First-principles data

| crystal | space group | system | method | result |
|---|---|---|---|---|
| ordered In0.4Ga0.2Al0.4Sb(100) | #44 | 4.5 Å slab | PBE | IP 4.96 eV |
| Ta2Nb3C5 | R-3m | Bi substituting for Ta, 1 in 8 | r2SCAN | lattice parameter along the a axis 3.193 Å; cell length c 38.93 Å; mean dopant–neighbour distance over the 6 closest atoms 2.357 Å; lattice volume change on a per-atom basis 2.337 % |